Simulation summary

Task: estimate the r2SCAN meta-GGA result for an In atom (bonded to 6 O; 3.88 Å from the defect) at an O vacancy holding one H (charge +1; as H on metal; the missing O was bonded to 1 In and 2 Ga; nearest metals Ga at 1.7 Å, In at 2.7 Å, Ga at 2.9 Å, Ga at 3.0 Å and Zn at 3.1 Å) in a-In–Ga–Zn–O with cation ratio In:Ga:Zn = 1:2:1 (remark: not checked against measurements; a learned potential made the glass; without the cell's charged background, about 0.2 eV higher per unit of positive charge; with the core hole its sign may differ).
Answer: In 1s binding energy shift in the initial-state approximation, relative to the In mean in the pristine film -0.51 eV and initial-state chemical shift of the In 1s XPS binding energy from the same atom's defect-free value 0.15 eV

Q: What does r2SCAN meta-GGA give for an In atom (bonded to 6 O; 3.78 Å from the defect) at an O vacancy holding one H (charge -1; as H on metal; the missing O was bonded to 2 In and 1 Ga; nearest metals Ga at 2.0 Å, In at 2.4 Å, In at 2.4 Å, Zn at 3.1 Å and Ga at 3.1 Å) in a-In–Ga–Zn–O with cation ratio In:Ga:Zn = 2:1:3 (remark: not checked against measurements; a learned potential made the glass; it may ionize in a larger cell; metals trap two of the electrons, and in HSE06 such forms are almost never as stable as charge +1; includes a lasting rearrangement of the glass; without the cell's charged background, about 0.2 eV higher per unit of positive charge; with the core hole its sign may differ)?
A: The In 1s binding energy shift in the initial-state approximation, relative to the In mean in the pristine film is -0.63 eV and the initial-state chemical shift of the In 1s XPS binding energy from the same atom's defect-free value is -0.39 eV.

Task: estimate the r2SCAN meta-GGA result for an In atom (with a share of the trapped electrons; neighbours O at 2.10, 2.25, 2.26 and 2.30 Å; nearest metal In at 2.74 Å; 1.98 Å from the defect) at an O vacancy with one H 3.9 Å away (charge -1; as H on metal; the missing O was bonded to 2 In and 1 Ga; the metals nearest to the vacant site are In at 1.6 Å, In at 2.0 Å, In at 2.9 Å, In at 3.5 Å and Ga at 3.5 Å) in low-density amorphous InGaZnO4 (5.24 g/cm³) (remark: not checked against measurements; a learned potential made the glass; metals trap two of the electrons, and in HSE06 such forms are almost never as stable as charge +1; without the cell's charged background, about 0.2 eV higher per unit of positive charge; with the core hole its sign may differ).
Answer: In 1s binding energy shift in the initial-state approximation, relative to the In mean in the pristine film 0.43 eV and initial-state chemical shift of the In 1s XPS binding energy from the same atom's defect-free value 0.06 eV

Task: estimate the r2SCAN meta-GGA result for an In atom (with a share of the trapped electrons; neighbours O at 2.06, 2.11 and 2.18 Å; nearest metal Ga at 2.63 Å; 1.62 Å from the defect) at an O vacancy (charge 0; the missing O was bonded to 1 In, 1 Ga and 2 Zn; nearest metals In at 1.6 Å, Ga at 1.9 Å, Zn at 2.1 Å, Zn at 2.1 Å and Zn at 3.5 Å) in a-In–Ga–Zn–O with cation ratio In:Ga:Zn = 1:3:6 (remark: not checked against measurements; a learned potential made the glass; with the core hole its sign may differ).
Answer: In 1s binding energy shift in the initial-state approximation, relative to the In mean in the pristine film 0.61 eV and initial-state chemical shift of the In 1s XPS binding energy from the same atom's defect-free value 0.58 eV

Q: What does r2SCAN meta-GGA give for an In atom (bonded to 5 O; 3.02 Å from the defect) at an O vacancy holding one H (charge +1; as H on metal; the missing O was bonded to 4 Zn; nearest metals Zn at 1.9 Å, Zn at 2.0 Å, Zn at 2.0 Å, Zn at 2.6 Å and In at 3.0 Å) in amorphous In-Zn-O with In:Zn = 1:5 (remark: not checked against measurements; a learned potential made the glass; without the cell's charged background, about 0.2 eV higher per unit of positive charge; with the core hole its sign may differ)?
A: The In 1s binding energy shift in the initial-state approximation, relative to the In mean in the pristine film is 0.31 eV and the initial-state chemical shift of the In 1s XPS binding energy from the same atom's defect-free value is 0.01 eV.

Q: What does r2SCAN meta-GGA give for an In atom (bonded to 5 O; 3.28 Å from the defect) at interstitial H (charge -1; as H on metal; nearest metals Zn at 1.9 Å, In at 2.0 Å, Zn at 2.1 Å, Zn at 2.8 Å and In at 3.3 Å) in amorphous In-Zn-O with In:Zn = 2:1 (remark: not checked against measurements; a learned potential made the glass; usually not the lowest form at this charge; without the cell's charged background, about 0.2 eV higher per unit of positive charge; with the core hole its sign may differ)?
A: The In 1s binding energy shift in the initial-state approximation, relative to the In mean in the pristine film is -0.32 eV and the initial-state chemical shift of the In 1s XPS binding energy from the same atom's defect-free value is 0.02 eV.

Task: estimate the r2SCAN meta-GGA result for an In atom (bonded to 6 O; 3.77 Å from the defect) at interstitial H (charge -1; as H on metal; nearest metals Ga at 1.7 Å, In at 2.3 Å, Ga at 2.9 Å, Ga at 3.2 Å and In at 3.3 Å) in amorphous In-Ga oxide (In:Ga = 3:1) (remark: not checked against measurements; a learned potential made the glass; usually not the lowest form at this charge; without the cell's charged background, about 0.2 eV higher per unit of positive charge; with the core hole its sign may differ).
Answer: In 1s binding energy shift in the initial-state approximation, relative to the In mean in the pristine film -0.19 eV and initial-state chemical shift of the In 1s XPS binding energy from the same atom's defect-free value -0.12 eV

Q: What does r2SCAN meta-GGA give for an In atom (with a share of the trapped electrons; neighbours O at 2.12, 2.15 and 2.22 Å; nearest metal In at 2.82 Å; 1.8 Å from the defect) at an O vacancy with one H 2.6 Å away (charge -1; as H on metal; the missing O was bonded to 4 In; the metals nearest to the vacant site are In at 1.8 Å, In at 2.1 Å, In at 2.3 Å, In at 3.0 Å and In at 3.9 Å) in amorphous form of In2O3 (remark: not checked against measurements; a learned potential made the glass; it may ionize in a larger cell; metals trap two of the electrons, and in HSE06 such forms are almost never as stable as charge +1; without the cell's charged background, about 0.2 eV higher per unit of positive charge; with the core hole its sign may differ)?
A: The In 1s binding energy shift in the initial-state approximation, relative to the In mean in the pristine film is 0.48 eV and the initial-state chemical shift of the In 1s XPS binding energy from the same atom's defect-free value is 0.13 eV.